Simulation summary

Compound & Symmetry & Case & Method & Result \\
\hline
TiNiGeSi & Pmn21 & (100) surface, 5.8 Å film & r²SCAN & mean NN distance 2.421 Å; geometric slab thickness excluding atomic radii 4.321 Å; shortest interatomic distance 2.286 Å \\
Ti6Bi2N & - & (0001) film, about 14 Å thick (on the ordered crystal's own axes), with As for the outermost Bi & GGA-PBEsol & mean NN distance 2.235 Å; vertical distance between the top and bottom atoms 11.92 Å; nearest-neighbour distance from a substitution site to the rest of the slab 2.833 Å \\
Hg2SiS4 & I-42m & (101) surface, 5.0 Å film & HSE & mean NN distance 2.198 Å; geometric slab thickness excluding atomic radii 3.448 Å; shortest interatomic distance 2.109 Å \\
BiIrP & P2₁/c, #14 & (001) slab, film 5.9 angstroms in thickness & r²SCAN & mean NN distance 2.393 Å; geometric slab thickness excluding atomic radii 4.466 Å; shortest interatomic distance 2.207 Å \\
Ta₆TiW₅ & Immm, #71 & (001) slab, film 20.5 angstroms in thickness & r²SCAN & mean NN distance 2.755 Å; geometric slab thickness excluding atomic radii 18.26 Å; shortest interatomic distance 2.684 Å \\
Ba2MgSO6 & Fm-3m & (110) surface, 11.0 Å film & r²SCAN & mean NN distance 1.944 Å; geometric slab thickness excluding atomic radii 10.50 Å; shortest interatomic distance 1.529 Å \\
Ni2Si & P-62m & (10-10) surface, 11.1 Å film & r²SCAN & mean NN distance 2.308 Å; geometric slab thickness excluding atomic radii 9.489 Å; shortest interatomic distance 2.269 Å \\
Au5In2Sb2 & P-3m1 & (0001) surface, 13.6 Å film & r²SCAN & mean NN distance 2.789 Å; geometric slab thickness excluding atomic radii 12.61 Å; shortest interatomic distance 2.736 Å \\
Ca₂CdI₆ & C2/m, #12 & 2D sheet, number of layers: 3 & HSE06+D3 & mean NN distance 3.072 Å; vertical distance between the top and bottom atoms 17.78 Å; average spacing between adjacent layers 7.096 Å \\
Mo₄Ta₄W₃ & C2/m, #12 & (110) slab, film 13.3 angstroms in thickness & r²SCAN & mean NN distance 2.687 Å; geometric slab thickness excluding atomic radii 12.53 Å; shortest interatomic distance 2.560 Å \\
SSeTe₂Zr₂ & Pm, #6 & 2D sheet, number of layers: 4 & r2SCAN+D3(BJ) & mean NN distance 2.696 Å; vertical distance between the top and bottom atoms 22.71 Å; average spacing between adjacent layers 6.449 Å \\
Ba₃MoO₆ & C2/m, #12 & (010) slab, film 12.1 angstroms in thickness & HSE & mean NN distance 2.117 Å; geometric slab thickness excluding atomic radii 11.46 Å; shortest interatomic distance 1.761 Å \\
Ni & Fm-3m, #225 & (111) slab, film 10.0 angstroms in thickness & GGA-PBEsol & mean NN distance 2.431 Å; geometric slab thickness excluding atomic radii 7.940 Å; shortest interatomic distance 2.427 Å \\
Al₂IrLa & R3m, #160 & (11-20) slab, film 4.4 angstroms in thickness & r²SCAN & mean NN distance 2.558 Å; geometric slab thickness excluding atomic radii 2.925 Å; shortest interatomic distance 2.416 Å \\
ordered AlP₀.₄As₀.₆ & C2, #5 & (100) slab, film 4.4 angstroms in thickness & HSE & mean NN distance 2.532 Å; geometric slab thickness excluding atomic radii 3.702 Å; shortest interatomic distance 2.473 Å \\
S₂Ti & R3m, #160 & 2D sheet, number of layers: 3 & r2SCAN+D3(BJ) & mean NN distance 2.436 Å; vertical distance between the top and bottom atoms 15.03 Å; average spacing between adjacent layers 6.016 Å \\
Ga₂InLa₄ & R-3m, #166 & (10-11) slab, film 8.9 angstroms in thickness & r²SCAN & mean NN distance 3.092 Å; geometric slab thickness excluding atomic radii 7.442 Å; shortest interatomic distance 2.962 Å \\
BaMgO₂ & P4/nmm, #129 & (100) slab, film 7.8 angstroms in thickness & HSE & mean NN distance 2.146 Å; geometric slab thickness excluding atomic radii 6.020 Å; shortest interatomic distance 1.994 Å \\
TiPt2 & Immm & (010) surface, 11.3 Å film & r²SCAN & mean NN distance 2.652 Å; geometric slab thickness excluding atomic radii 9.300 Å; shortest interatomic distance 2.585 Å \\
BeHg₂Te₃ & Cmc2₁, #36 & (100) slab, film 13.1 angstroms in thickness & HSE & mean NN distance 2.556 Å; geometric slab thickness excluding atomic radii 10.88 Å; shortest interatomic distance 2.426 Å \\
FeGaHf₄ & P4/mcc, #124 & (101) slab, film 8.3 angstroms in thickness & r²SCAN & mean NN distance 2.571 Å; geometric slab thickness excluding atomic radii 6.817 Å; shortest interatomic distance 2.425 Å \\
HfSe₈SnTa₂ & P2/m, #10 & 2D sheet, 1-layer & r2SCAN+D3(BJ) & mean NN distance 2.593 Å; vertical distance between the top and bottom atoms 3.238 Å; unit-cell parameter a 3.656 Å; b-axis length 13.24 Å \\
Cu₂GeS₂Te & Imm2, #44 & (100) slab, film 3.9 angstroms in thickness & r²SCAN & mean NN distance 2.246 Å; geometric slab thickness excluding atomic radii 2.826 Å; shortest interatomic distance 2.183 Å \\
CoFeMn₂ & I-4m2, #119 & (100) slab, film 3.5 angstroms in thickness & GGA-PBEsol & mean NN distance 2.319 Å; geometric slab thickness excluding atomic radii 2.714 Å; shortest interatomic distance 2.193 Å \\